Compound  Space group  System  Functional  Remark  Result
ScKF<sub>4</sub>  C2/m, monoclinic  electrons in the conduction band  r2SCAN+SOC  -  thermoelectric power (TEP) at 600 K with doping of 1e+18 per cubic centimetre -704 uV/K; thermoelectric power (TEP) at 600 K with doping of 1e+19 per cubic centimetre -505 uV/K; thermoelectric power (TEP) at 600 K with doping of 1e+20 per cubic centimetre -305 uV/K; thermoelectric power (TEP) at 600 K with doping of 1e+21 per cubic centimetre -98 uV/K
TaTlS<sub>3</sub>  Pnma, orthorhombic  -  DFT-r2SCAN  without LO-TO splitting  highest phonon wavenumber at q = 0 (without LO–TO splitting) 441 1/cm
Ag2SnTe3  Cmc21  electrons  r2SCAN+SOC  The undoped crystal's own electrons and holes change the coefficient by 10 μV/K or more up to 10¹⁹ per cm³ at 600 K and up to 10²⁰ at 900 K, and the second set's often at heavier doping and lower temperature too. Those values hang on the gap, and on giving electrons and holes the same relaxation time. r2SCAN usually makes a gap too narrow. HSE06 gives these bands a gap of 0.38 eV  thermoelectric power (TEP) at 300 K with doping of 1e+18 per cubic centimetre -136 uV/K; thermoelectric power (TEP) at 300 K with doping of 1e+19 per cubic centimetre -89 uV/K; thermoelectric power (TEP) at 300 K with doping of 1e+20 per cubic centimetre -100 uV/K; thermoelectric power (TEP) at 300 K with doping of 1e+21 per cubic centimetre -37 uV/K
AgSCN  C2/c  holes  r2SCAN+SOC  -  thermoelectric power (TEP) at 900 K with doping of 1e+18 per cubic centimetre 712 uV/K; thermoelectric power (TEP) at 900 K with doping of 1e+19 per cubic centimetre 514 uV/K; thermoelectric power (TEP) at 900 K with doping of 1e+20 per cubic centimetre 318 uV/K; thermoelectric power (TEP) at 900 K with doping of 1e+21 per cubic centimetre 135 uV/K
Sr<sub>4</sub>As<sub>2</sub>O  I4/mmm, tetragonal  -  HSE06+SOC  -  intrinsic a-axis thermopower at 900 K -512 uV/K; undoped c-axis Seebeck coefficient at 900 K -442 uV/K
Sr2ZnPN  P21/m  holes  HSE06+SOC  -  thermoelectric power (TEP) at 300 K with doping of 1e+18 per cubic centimetre 464 uV/K; thermoelectric power (TEP) at 300 K with doping of 1e+19 per cubic centimetre 271 uV/K; thermoelectric power (TEP) at 300 K with doping of 1e+20 per cubic centimetre 112 uV/K; thermoelectric power (TEP) at 300 K with doping of 1e+21 per cubic centimetre 15 uV/K
WTl<sub>2</sub>O<sub>4</sub>  P-3m1, trigonal  electrons in the conduction band  HSE06+SOC  -  maximum power factor per unit relaxation time (PF/τ) at 300 K 19 ×10¹⁰ W/(m K² s); maximum power factor per unit relaxation time (PF/τ) at 600 K 27 ×10¹⁰ W/(m K² s); maximum power factor per unit relaxation time (PF/τ) at 900 K 31 ×10¹⁰ W/(m K² s)
Al<sub>5</sub>Lu<sub>3</sub>O<sub>12</sub> garnet  -  -  DFT-r2SCAN  -  Fröhlich coupling constant α for electrons 2.93; E<sub>b</sub> (electron polaron) 220 meV; electron polaron mass 1.8 m₀; mean longitudinal optical phonon energy 72 meV
Mn<sub>3</sub>C  Pnma, orthorhombic  -  DFT-r2SCAN  -  nearest-neighbour bond length d(Mn–C) 2.04 Å
GdSO<sub>5</sub>H  P2<sub>1</sub>/c, monoclinic  -  DFT-r2SCAN  -  average second-order on-site IFC of Gd atoms 198 N/m; average second-order on-site IFC of H atoms 277 N/m; average second-order on-site IFC of S atoms 1257 N/m; average second-order on-site IFC of O atoms 374 N/m
Ni<sub>2</sub>GeSi  Pmc2<sub>1</sub>, orthorhombic  -  DFT-r2SCAN  -  ħω_ph at 50% of cumulative ρ(77 K) 16 meV
Ho2Zn(SO4)2(TeO3)2  P-1  at 300 K  DFT-r2SCAN  -  phonon thermal conductivity 1.6 W/(m·K); lattice thermal conductivity κ<sub>l</sub> in the absence of isotopic disorder 1.6 W/(m·K); phonon thermal conductivity κ<sub>ph</sub> in grains of size 100 nm 1.3 W/(m·K); lattice thermal diffusivity 0.72 mm²/s; C<sub>V</sub> per unit volume 2.19 MJ/(m³ K); heat-capacity-weighted anharmonic phonon linewidth as a percentage of frequency 3.4
Mo<sub>2</sub>VS<sub>4</sub>  C2/m, monoclinic  -  r2SCAN+U and HSE06  -  optical dielectric constant 11.1; phonon contribution to the static permittivity 2.09; refraction index 3.32; birefringence Δn 0.489; R (below E<sub>g</sub>) 0.289; electronic polarisability 23.4 Å³ per formula unit
HfPtSi  Pnma  -  HSE06+SOC  -  relaxation-time-normalized electrical conductivity of the undoped crystal parallel to the c axis at 300 K 9.9 ×10¹⁸ per Ω m s; relaxation-time-normalized electrical conductivity of the undoped crystal parallel to the c axis at 600 K 16 ×10¹⁸ per Ω m s; relaxation-time-normalized electrical conductivity of the undoped crystal parallel to the c axis at 900 K 23 ×10¹⁸ per Ω m s
MgSc2S4  Fd-3m  at 600 K  DFT-r2SCAN  -  cubic anharmonic force as a percentage of the harmonic force at classical thermal displacements 26; four-phonon share of heat-carrying phonon scattering in per cent 11; wave-like tunneling share of κ<sub>L</sub> in percent 10
MnPSe<sub>3</sub>  R-3, rhombohedral  -  r2SCAN+rVV10  -  one-dimensional rms displacement of Mn atoms at 298 K 0.131 Å; one-dimensional rms displacement of P atoms at 298 K 0.101 Å; one-dimensional rms displacement of Se atoms at 298 K 0.114 Å